Bi4PoTe4Se [Pm] by rev-vdW-DF2 -> magnetic moment per atom 0.00 μB/atom